Calculated properties

According to HSE06 on r²SCAN geometries, an In atom (with a share of the trapped electrons; neighbours O at 2.18, 2.21, 2.27 and 2.55 Å; nearest metal In at 2.73 Å; 3.71 Å from the defect) at an O vacancy holding one H (charge -1; as H on metal; the missing O was bonded to 3 In and 1 Zn; nearest metals Zn at 1.6 Å, In at 2.1 Å, In at 2.2 Å, In at 3.6 Å and In at 3.7 Å) in amorphous In-Ga-Zn oxide (In:Ga:Zn = 4:1:1) (remark: such values missed their lab check, which had only other elements; a learned potential made the glass; it may ionize in a larger cell; metals trap two of the electrons, and in HSE06 such forms are almost never as stable as charge +1; includes a lasting rearrangement of the glass) has an indium-115 quadrupolar coupling C_Q of -361 MHz and an EFG tensor asymmetry of 0.80.
At the r²SCAN + Boltzmann transport with a constant mean free path level, Sc<sub>3</sub>RhC<sub>4</sub> in Immm (crystal structure from r²SCAN, cell edges a, b, c in order of increasing length) (remark: not checked against measurements; the lattice has imaginary phonons at 295 K in one or more functionals) shows a transverse Lorentz-force magnetoresistance Δρ/ρ (mean over three axes, B × MFP = 100 T nm) of 0.67 %, a transverse Lorentz-force magnetoresistance Δρ/ρ (mean over three axes, B × MFP = 1000 T nm) of 27 %, an orbital Δρ/ρ (B ∥ I, three-axis average, Bℓ = 100 T nm) of 0.17 % and an orbital Δρ/ρ (B ∥ I, three-axis average, Bℓ = 1000 T nm) of 4.2 %.
According to r²SCAN+rVV10//rev-vdW-DF2, the dissociation of adsorbed CH<sub>3</sub>N(C)CH<sub>2</sub> into adsorbed CH<sub>3</sub>N(C)CH and H on Ni(111) (remark: not checked against measurements) has a reaction energy with each species adsorbed separately of 0.13 eV.
At the r²SCAN level, an O atom (bonded to 1 In and 3 Ga; 2.83 Å from the defect) at an O vacancy holding one H (charge +1; as H on metal; the missing O was bonded to 1 In and 2 Ga; nearest metals Ga at 1.8 Å, In at 1.9 Å, Ga at 2.2 Å, Ga at 3.6 Å and Ga at 3.7 Å) in amorphous multicomponent oxide with In, Ga and Zn cations in a mole ratio of 1:2:1 (remark: not checked against measurements; a learned potential made the glass; includes a lasting rearrangement of the glass; without the cell's charged background, about 0.2 eV higher per unit of positive charge; with the core hole its sign may differ) shows an O 1s BE shift (initial state only) vs. mean O BE of the defect-free film of -0.10 eV and an O 1s binding energy shift in the initial-state approximation, relative to the same atom without the defect of -0.06 eV.
According to RPBE on rescaled r²SCAN geometries, a freestanding nanowire (growth direction [110], diameter 1.84 nm) of IrAl in Pm-3m (modeled as a periodic Al<sub>42</sub>Ir<sub>42</sub> cell of 84 atoms) (remark: not checked against measurements) has a per-atom excess energy E<sub>exc</sub> vs. bulk (0 K) of 0.417 eV per atom and an energy relative to bulk, normalised to the nominal surface area (T = 0 K) of 2.24 J/m².
According to RPBE on r²SCAN geometries, Ni in solid solution in TiB<sub>2</sub> in P6/mmm (Δμ<sub>i</sub> ≤ 0 and vacancy E<sub>f</sub> ≥ 0 as the only bounds on the rich limits, no limits from other compounds) (remark: the same calculation in r2SCAN missed its lab check; may not be converged with the cell's size; this route is in doubt) has a Ti-rich equilibrium activation enthalpy of diffusion via V_Ti, with its most stable site as the zero of energy of 12.34 eV and an equilibrium activation energy for diffusion by the Ti vacancy mechanism, relative to its most stable site (B-rich limit) of 6.27 eV.
According to HSE06, an interstitial Ir atom (Ir<sub>i</sub>) in corundum (Al<sub>2</sub>O<sub>3</sub>) (spin state with total moment 0 μB for defect charge +1 and 1 μB for defect charge 0) (remark: one charge is never the lowest (negative U); from an extrapolated curve; such barriers missed their lab check, and real ones can be far lower) has an electron capture barrier E<sub>b</sub> (classical, CCD, initial charge state q = +1) of 0.04 eV.
According to scalar-relativistic PBE0, an isolated pair of neutral Be and Y atoms (lowest electronic state found, classical scattering by the repulsive part of the potential, by centre-of-mass energy) (remark: not checked against measurements) has a σ<sub>m</sub> at 100 eV of 2.35 Å², a σ<sub>m</sub> at 300 eV of 1.22 Å², a σ<sub>m</sub> at 1000 eV of 0.522 Å² and a σ<sub>m</sub> at 3000 eV of 0.204 Å².